optB88-vdW//rev-vdW-DF2 predicts that the reaction MoO2Cl2(g) + CH3OH(g) → Mo(s) + CO2(g) + 2 HCl(g) + H2O(g) (remark: this method missed its lab check, putting depositions too far uphill) has an electronic energy change of the reaction, ΔE of 1.56 eV, a reaction free energy ΔG(T = 200 °C, p_i = 1 bar for each gas) of 0.23 eV, a reaction free energy ΔG(T = 300 °C, p_i = 1 bar for each gas) of 0.00 eV and a reaction free energy ΔG(T = 400 °C, p_i = 1 bar for each gas) of -0.24 eV.